DFT results

Compound, System, Functional, Remark, Initial-state Bader charge of Mo (no core hole) [e], "Bader charge on Mo in the core-hole state, including the charge of the hole [e]"
bare Mo(110), "surface Mo atom (bonded to 10 Mo, and to 2 F of the adsorbate; 0.1 Å above the adsorbate-free surface's top heavy atom) beside reacted F2 (split into 2 × F (on Mo)), coverage 0.89 per nm²", r2SCAN on r2SCAN+rVV10 geometries, other products may be lower, 0.36, -0.04